Formula, Symmetry, Case, Method, Remark, Result
"loss of one Cl atom from adsorbed RuCl2(CO)3 to the Ru(0001) surface, leaving RuCl(CO)3* and Cl*, at an oxygen precoverage of 7.9 atoms per nm²", -, periodic surface cell of 1.02 square nanometres, harmonic transition-state theory on r2SCAN+rVV10//rev-vdW-DF2, "the same calculation in rev-vdW-DF2 missed its lab check on clean surfaces' barriers; the barrier may be too high, as the path starts above the reactants' lowest state; may be too fast, as any rise to the separated fragments isn't counted", log10 kf(200 °C) in s⁻¹ 3.5; log10 kf(300 °C) in s⁻¹ 5.1; log10 kf(400 °C) in s⁻¹ 6.1; decadic logarithm of the reactive sticking coefficient at 300 °C in the absence of blocking by the layer 0.0
dissociation of adsorbed CH2CCH into adsorbed CHCCH and H on Mo/Si-terminated tetragonal MoSi2(110), -, -, r2SCAN+rVV10//rev-vdW-DF2, the same calculation in rev-vdW-DF2 missed its lab check, "forward barrier Ea,fwd, referenced to the adsorbed reactant 0.88 eV"
O in-diffusion at the N-terminated ε-TaN(10-11) surface, -, "O coverage 9.5 nm⁻² (8 per cell), least strongly bound atom, lowest-energy adsorption site → lowest-energy subsurface site (depth ≤ 2.15 Å), others stay on the surface", BEEF-vdW + harmonic transition-state theory on rescaled rev-vdW-DF2 geometries and vibrations, "not checked against measurements; the layer reconstructs the surface, and other reconstructions may be lower; metastable, as a structure with a displaced host atom lies lower; the highest saddle may be that of a move along the surface; the saddle leads to a state with a displaced host atom", decadic logarithm of the 200 °C rate coefficient in s⁻¹ -9.7; decadic logarithm of the 300 °C rate coefficient in s⁻¹ -5.7; decadic logarithm of the 400 °C rate coefficient in s⁻¹ -2.9
amorphous Ga-Zn oxide (Ga:Zn = 2:1), -, "Ga atom (bonded to 4 O; to 5 O without the defect; 2.15 Å from the defect) at interstitial H (charge -1; as a hydroxyl; nearest metals Ga at 2.2 Å, Ga at 2.2 Å, Zn at 2.4 Å, Ga at 2.9 Å and Ga at 3.1 Å)", LAK on r2SCAN geometries, such values missed their lab check; a learned potential made the glass; metals trap two of the electrons, C_Q(⁷¹Ga) -10.1 MHz
cubic cobalt disilicide, "Fm-3m, #225", "one excess Zn atom, kick-out configuration on an Co site", RPBE, not checked against measurements, "formation energy relative to the most stable Zn site in the extreme Co-rich limit, where a native defect has zero formation energy 0.67 eV; formation energy relative to the most stable Zn site in the extreme Si-rich limit, where a native defect has zero formation energy 0.96 eV; formation energy relative to the most stable Zn site, at the midpoint of the chemical potential range 0.51 eV"
α-cristobalite SiO2(101) with 4.9 F per nm², -, "ligand transfer F* + Al(C2H5)3 → C2H5* + AlF(C2H5)2, which hands C2H5 to a top Si atom (originally bonded to 3 O and 1 F), 1.63 nm² cell", r2SCAN+rVV10, this method missed its lab check on barriers; a higher saddle may lie on the way, forward activation barrier starting from the adsorbed reactant 0.73 eV; transition-state energy relative to the separated reactants 0.05 eV; reverse barrier from the adsorbed products 1.49 eV; overall activation barrier including product desorption (maximum energy increase from any state to a subsequent one) 0.73 eV
amorphous gallium-zinc oxide (1:1 Ga:Zn), -, "O atom (bonded to 2 Ga and 1 Zn; 2.57 Å from the defect) at an O vacancy with one H 2.2 Å away (charge -1; as H on metal; the missing O was bonded to 2 Ga and 2 Zn; the metals nearest to the vacant site are Ga at 1.4 Å, Ga at 1.6 Å, Zn at 2.1 Å, Zn at 2.6 Å and Zn at 2.7 Å)", r2SCAN, such values missed their lab check; a learned potential made the glass; metals trap two of the electrons, ¹⁷O NMR quadrupolar coupling parameter C_Q 4.86 MHz; quadrupolar asymmetry parameter ηQ 0.79
"SiHCl3(ads) → SiCl3(ads) + H(ads) on NiSi(010) (Ni/Si termination, b < a < c)", -, -, optB88-vdW//rev-vdW-DF2, not checked against measurements, reaction energy at infinite separation of the adsorbed species -0.56 eV
wet-chemical Si-Ge bond oxidation in SiGe (Si(OH)3-GeH3 cluster) by aqueous H2O2 containing HCl, -, "3 extra waters included explicitly, relative to the preassociated etchant at 1 M, multistep oxidation path", B3LYP-D4/C-PCM, this method missed its lab check; ωB97M-V's barriers for Ge and SiGe are far above those from measured etch rates, "Gibbs free energy rise ΔG (25 °C, between the two barrier-defining points of ωB97M-V) 73.0 kJ mol⁻¹"
amorphous oxide with a metal composition of In:Ga:Zn = 1:3:6, -, "O atom (bonded to 1 Ga and 2 Zn; 3.38 Å from the defect) at interstitial H (charge -1; as H on metal; nearest metals Zn at 1.7 Å, Zn at 1.7 Å, Ga at 2.9 Å, Zn at 3.1 Å and Ga at 3.4 Å)", r2SCAN, such values missed their lab check; a learned potential made the glass; usually not the lowest form at this charge, ¹⁷O NMR quadrupolar coupling parameter C_Q 4.85 MHz; quadrupolar asymmetry parameter ηQ 0.77
Ni at the coincidence boundary between Cu (111) and Ti (0001), -, "1 solute per 0.66 nm², 4:3 surface unit cell match, twist angle 30°, Ti strain -0.6% and -0.6%", RPBE, "the same calculation in r2SCAN missed its lab check; an idealized interface, with no sites tried inside the Ti; the conductor would break within itself first", "Rice-Wang strengthening energy per solute atom (positive = strengthening, negative = embrittling), solute remaining on the Cu surface 0.30 eV"
hafnon (hafnium(IV) silicate), -, Ce_Hf defect, r2SCAN, -, Bader charge of the Ce atom in charge state 0 2.52 e; Bader charge of the Ce atom in charge state -1 2.19 e